compound; system; method; remark; result
W (110), bare; "reaction Hf(MeCp)2Me2 → C14H19Hf* + H* (by C-H scission; Hf(MeCp)2Me2 = dimethylbis(methylcyclopentadienyl)hafnium) at a full inhibitor layer of butanethiol (bound by BuSH → C4H9S* + ½ H2; 6.1 per nm²), less one molecule per cell,, A = 1.48 nm² per cell"; r²SCAN+rVV10; "not checked against measurements; a product has no bond to the surface, and might desorb; the reference layer relaxed to a lower form"; ΔE, separated reactants → adsorbed products 0.49 eV
hydroxylated monoclinic HfO2(-111) surface with 2.3 terminal and 2.3 bridging OH groups per nm²; reaction Mo(CO)6 → Mo(CO)5* + CO, 1.31 nm² surface unit cell, gas-phase pressure of 10 Pa; transition-state theory on HSE06-D3(BJ)//r²SCAN+rVV10; "r2SCAN+rVV10 missed its lab check on sticking probabilities; with estimated vibrations"; "Arrhenius activation energy of the reaction from the adsorbed state at 250 °C 1.29 eV; log10 of the surface reaction rate constant relative to the adsorbed state, k in s⁻¹, T = 250 °C 0.8; log10(k_rev/s⁻¹) at 250 °C 2.4; log10 of the reaction probability at 250 °C -8.4"
bare TiN(100) surface; "SiH3(NSi2H6) adsorbed on a full inhibitor layer of butanethiol (bound by BuSH → C4H9S* + ½ H2; 5.6 per nm²), A = 1.78 nm² per cell"; rev-vdW-DF2//r²SCAN+rVV10; "not checked against measurements; the reference layer relaxed to a lower form"; E_ads of the molecule (negative = bound) -0.30 eV
bare Cu(111); "reaction Hf(NMe2)4 → C8H23HfN4* + H* (by C-H scission; Hf(NMe2)4 = tetrakis(dimethylamido)hafnium) at a full inhibitor layer of 1,3-diisopropylimidazol-2-ylidene (bound by IiPr → IiPr*; 1.3 per nm²), less one molecule per cell,, 1.48 nm² cell, gas at 10 Pa"; transition-state theory on optB88-vdW//r²SCAN+rVV10; "not checked against measurements; an unconfirmed saddle; with estimated vibrations"; "Arrhenius activation energy of the reaction from the adsorbed state at 250 °C 0.76 eV; log10 of the surface reaction rate constant relative to the adsorbed state, k in s⁻¹, T = 250 °C 5.8; log10 of the reaction probability at 250 °C -4.6"
amorphous SiO2 with 4.1 OH per nm²; "bis(ethylcyclopentadienyl)ruthenium adsorbed on a full inhibitor layer of (tert-butyl)(dimethylamino)dimethylsilane (bound by SiMe2(tBu)(NMe2) + H* → SiC6H15* + C2H7N; 2.1 per nm²), less one molecule per cell,, 1.45 nm² cell, gas at 10 Pa"; transition-state theory on HSE06-D3(BJ)//r²SCAN+rVV10; "not checked against measurements; one patch of a glass that a learned potential made; the slab has a lower form; with estimated vibrations"; log10 of the equilibrium site occupancy (fraction of sites) by the intact molecule at 250 °C, neglecting reactions -5.7
Mo (110), bare; "reaction MoO2Cl2 → MoO2Cl* + Cl* at a full inhibitor layer of octylphosphonic acid (bound by OctPO3H2 → PC8H18O3* + ½ H2; 5.9 per nm²), A = 1.54 nm² per cell"; optB88-vdW//r²SCAN+rVV10; "not checked against measurements; its electronic state is in doubt; the inhibitors move aside, over an unknown barrier; the top may be a constrained point on the way into the layer"; saddle-point energy relative to the isolated reactants 6.35 eV
Ru (0001), bare; "reaction [C4H11O3Si]H* + Hf(NMe2)4 → [C4H11O3Si]Hf(NMe2)3* + HNMe2 (Hf(NMe2)4 = tetrakis(dimethylamido)hafnium) at a full inhibitor layer of butyltrihydroxysilane (bound by Si(nBu)(OH)3 → SiC4H11O3* + ½ H2; 5.1 per nm²), 1.57 nm² surface unit cell, gas-phase pressure of 10 Pa"; transition-state theory on optB88-vdW//r²SCAN+rVV10; "not checked against measurements; a product has no bond to the surface, and might desorb; an unconfirmed saddle; with estimated vibrations"; log10(k_rev/s⁻¹) at 250 °C 7.0
a-Si3N4 with 4.3 NH2/nm² and 4.3 NH/nm²; (1,3-cyclohexadiene)(methylcyclopentadienyl)iridium adsorbed, A = 1.16 nm² per cell; transition-state theory on HSE06-D3(BJ)//r²SCAN+rVV10; "not checked against measurements; one patch of a glass that a learned potential made; the slab has a lower form"; "Arrhenius parameter Ea of molecular desorption at 250 °C 0.96 eV; log10 of the molecular desorption rate constant in s⁻¹ at 150 °C 6.7; log10 of the molecular desorption rate constant in s⁻¹ at 250 °C 8.9; log10 of the molecular desorption rate constant in s⁻¹ at 350 °C 10.4; log10 of the molecular desorption rate constant in s⁻¹ at 450 °C 11.4"
a-Al2O3 (7.2 OH/nm²); reaction O-H* + SiHCl3 → O-SiCl3* + H2, 1.11 nm² surface unit cell, gas-phase pressure of 10 Pa; transition-state theory on ωB97M-V//r²SCAN+rVV10; "r2SCAN+rVV10 missed its lab check on sticking probabilities; a higher saddle may lie on the way; includes a surface proton's move; one patch of a glass that a learned potential made; other bonds change too; the slab has a lower form"; "log10 of the net rate per site in s⁻¹ at 150 °C, ignoring competing reactions 0.8; log10 of the net rate per site in s⁻¹ at 250 °C, ignoring competing reactions 0.4; log10 of the net rate per site in s⁻¹ at 350 °C, ignoring competing reactions 0.1; log10 of the net rate per site in s⁻¹ at 450 °C, ignoring competing reactions -0.1"